First-principles data

With HSE, we obtain for a missing Sr atom (v_Sr) in orthorhombic SrKF3 [Pmmn, No. 59] (remark: further charges may be stable; By its imaginary polar vibration the perfect crystal would distort at 0 K, and these numbers are for the undistorted form) an E(2-/0) - E_VBM of 1.39 eV and an E_CBM - E(2-/0) of 6.84 eV.
With r²SCAN, we obtain for La2IrAuGa [P21/m] an Ir-site Vzz of -30.7 ×10²¹ V/m², an electric field gradient asymmetry η at the iridium nucleus of 0.95, an absolute value of eQV_zz/h at the iridium nucleus of 605 MHz, an Ir NQR frequency ν_NQR (highest line) of 345 MHz, an Au-site Vzz of 21.5 ×10²¹ V/m² and an electric field gradient asymmetry η at the gold nucleus of 0.10.
With r2SCAN shifted to the HSE06 gap, we obtain for hexagonal GaFeDy3S7 [P6_3, No. 173] an index of refraction at 589 nm for light polarized perpendicular to the c-axis of 2.51 and a RI at 589 nm (along c) of 2.57.
Calculations on interstitial H (H_i) in tetragonal Sn2Ba3O7 [I4/mmm, No. 139] (at the chemical potential limit most favorable to the defect) with r2SCAN with HSE06 band edges yield a midgap formation energy of 0.04 eV.
With r²SCAN, we obtain for KNaAl2O(AsO4)2 [Pnma] (at 300 K) a 50% quantile of the κL-weighted phonon frequency distribution for a 100 nm grain size of 254 cm-1.
With HSE, we obtain for Sb vacancy in half-Heusler NbRuSb [F-43m] (remark: further charges may be stable) an E(0/+) - E_VBM of 0.62 eV, an E_CBM - E(0/+) of 0.40 eV, an E(-/0) - E_VBM of 0.74 eV and an E_CBM - E(-/0) of 0.28 eV.
With r²SCAN, we obtain for M'-lutetium orthotantalate [P2/c, No. 13] a hole-polaron mass m_pol of 7.7 m_0.
With r2SCAN+SOC, we obtain for orthorhombic Co6HfSc5 [Cmmm, No. 65] an orbital moment μL of Hf for spins parallel to the c axis of -0.023 μ_B.